Calculated properties

## Cd$_{2}$CuGaTe$_{4}$ [I$\bar{4}$2m, #121]
r2SCAN+rVV10 results
mass-specific heat capacity at 300 K: 0.224 J/g·K

## α-GeTe [R3m, #160], n-type carriers
r2SCAN + spin-orbit coupling results
remark: The undoped crystal's own electrons and holes change the coefficient by 10 μV/K or more up to 10¹⁸ per cm³ at 600 K and up to 10¹⁹ at 900 K, and the second set's often at heavier doping and lower temperature too. Those values hang on the gap, and on giving electrons and holes the same relaxation time. r2SCAN usually makes a gap too narrow. HSE06 gives these bands a gap of 0.61 eV
thermoelectric power at 600 K and a carrier density of 1e+18 cm⁻³: -288 uV/K
thermoelectric power at 600 K and a carrier density of 1e+19 cm⁻³: -357 uV/K
thermoelectric power at 600 K and a carrier density of 1e+20 cm⁻³: -210 uV/K
thermoelectric power at 600 K and a carrier density of 1e+21 cm⁻³: -131 uV/K

## FO$_{2}$P [P2$_{1}$2$_{1}$2$_{1}$, #19], hole carriers
HSE06 + spin-orbit coupling results
thermoelectric power at 900 K and a carrier density of 1e+18 cm⁻³: 876 uV/K
thermoelectric power at 900 K and a carrier density of 1e+19 cm⁻³: 678 uV/K
thermoelectric power at 900 K and a carrier density of 1e+20 cm⁻³: 480 uV/K
thermoelectric power at 900 K and a carrier density of 1e+21 cm⁻³: 282 uV/K

## La2(CN2)3 [C2/m]
r²SCAN results
rms vibrational amplitude of lanthanum along a single axis at T = 298 K: 0.082 Å
rms vibrational amplitude of carbon along a single axis at T = 298 K: 0.096 Å
rms vibrational amplitude of nitrogen along a single axis at T = 298 K: 0.111 Å